[PBEsol+D3] BiSbS2 (space group P3m1): calculated band gap = 0.00 eV
[DFT-LDA] SnZn3Te4 (space group P4/mmm): density of states within about 0.2 eV of the Fermi level = 0.306 states/eV per atom
[PET-OMAD-S (machine-learned potential)] monoclinic SiGe7 (space group No. 8), -1% biaxial strain in the (010) plane: energy relative to the unstrained cell = 2.072 meV/atom, mean in-plane stress, positive in tension = -1.477 GPa
[rev-vdW-DF2] ScGeBi3Se7 (space group P3m1), +3.6% shear strain between [0001] and [11-20]: energy relative to the unstrained cell = 1.808 meV/atom, shear stress = 0.593 GPa
[PBE+U] cubic lithium manganese cobalt oxide (LiMn3Co4O12) (space group No. 204): lattice constant a = 7.269 Å
[GGA-PBEsol] cubic calcium silicide (CaSi2) (space group No. 213): longitudinal speed of sound in a polycrystal = 6.063 km/s, transverse speed of sound in a polycrystal = 2.774 km/s, elastic Debye temperature = 337.1 K
[DFT-LDA] γ-Ag3SI: formation energy = -0.18 eV per atom
[HSE06@PBE] trigonal gallium aluminum indium nitride (Ga3AlIn2N6) (space group No. 157), +3% uniaxial strain along [1-100], other dimensions held: calculated smallest direct gap = 2.175 eV
[GGA-PBEsol] orthorhombic MnFeNi2 intermetallic (space group No. 44), -0.5% biaxial strain in the (100) plane: magnetic moment = 0.00 μB per atom
[PBE+SOC] orthorhombic Cu6InBi intermetallic (space group No. 25), +2.4% biaxial strain in the (001) plane: density of states within about 0.2 eV of the Fermi level = 0.299 states/eV per atom
[GGA-PBE] wolframite-type ScTaO4 (space group No. 13): mean distance from the Sc site to its 8 nearest neighbours = 2.417 Å
[GGA-PBE] cubic manganese cobalt germanide (Mn6Co16Ge7) (space group No. 225): volume = 12.6 Å³ per atom
[EAM (force field)] hexagonal AgAl intermetallic (space group No. 187), +2.4% biaxial strain in the (0001) plane (remark: doubtful: it relaxed to a cell whose proportions differ from the given one's by over 8%): lowest optical phonon at the zone centre (negative if imaginary) = 76.14 cm⁻¹
[BLYP] orthorhombic barium strontium titanium oxide (BaSr2Ti3O9) (space group No. 65) (remark: doubtful: it includes the strain energy of another functional's geometry): formation energy = -3.44 eV per atom
[Stillinger-Weber (force field)] ZnHg3Te4 (space group Cm): volume = 32.3 Å³ per atom
[GGA-PBE] tetragonal MoSi2: lattice constant a = 3.217 Å, lattice constant c = 7.874 Å, density = 6.198 g/cm³, mean distance to the nearest neighbour = 2.605 Å, shortest distance from Si to its first shell of neighbours = 2.597 Å, longest distance from Si to its first shell of neighbours = 2.640 Å; vs observed: a = 3.206, c = 7.877 Å (tetragonal), density = 6.24 g/cm³ (C11, tetragonal, X-ray)